DFT results

With rev-vdW-DF2//r2SCAN+rVV10, we obtain for the reaction Ru(cymene)(chd) → Ru(cymene)* + chd* (Ru(cymene)(chd) = (1,3-cyclohexadiene)(p-cymene)ruthenium) at a full inhibitor layer of acetic acid (bound by AcOH → C2H3O2* + ½ H2; 7.6 per nm²), less one molecule per cell, on bare Ru(0001) surface (lateral cell area: 1.57 nm²) (remark: not checked against measurements; a surface atom is drawn up, over an unknown barrier; from a constrained structure, not a true saddle; its electronic state is in doubt) a transition-state energy (relative to the separated reactants) of 7.14 eV, an activation barrier (from the adsorbed state) of 7.62 eV and a shift of the transition-state energy by the inhibitor (inhibited less uninhibited surface, each at its best site) of 9.35 eV. Calculations on tricarbonyl(1,3-cyclohexadiene)ruthenium adsorbed on a full inhibitor layer of trimethoxy(propyl)silane (bound by Si(nPr)(OMe)3 + H* → SiC5H13O2* + CH4O; 2.8 per nm²), less one molecule per cell, on a-SiO<sub>2</sub> slab with 4.1 surface OH per nm² (cell footprint 1.45 nm², gas pressure set to 10 Pa) with transition-state theory on HSE06-D3(BJ)//r2SCAN+rVV10 (remark: not checked against measurements; one patch of a glass that a learned potential made; the slab has a lower form; with estimated vibrations) yield a log10 of the equilibrium fractional coverage by the intact molecule, ignoring reactions (250 °C) of -7.6. With hybrid DFT (HSE06), we obtain for near-interface V_Ga, fully strained (pseudomorphic) Al<sub>0.5</sub>Ga<sub>0.5</sub>N on GaN(0001) (6.0 Å into the Al<sub>0.5</sub>Ga<sub>0.5</sub>N from interface 2, the N-face (000-1) of GaN against Al<sub>0.5</sub>Ga<sub>0.5</sub>N, site bonded to 4 N) (remark: one site in one model; the defect moves or rebonds away from this site) a net spin moment (charge state +2) of 1 μB, a shortest distance across the vacancy, N-N (charge state +2) of 1.43 Å and a largest Hirshfeld spin of one atom, on N (charge state +2) of 0.59 μB. Calculations on gaseous In(hfac)3 (hfac: hexafluoroacetylacetonato) with PBE0-D3(BJ) yield a dipole moment of 0.04 D, a HOMO energy of -8.46 eV, a computed HOMO-LUMO gap of 5.08 eV, a zero-point energy of 530.3 kJ/mol, a standard entropy at 298 K of 977 J/(mol K) and a harmonic wavenumber of the strongest infrared band of 1699 cm-1.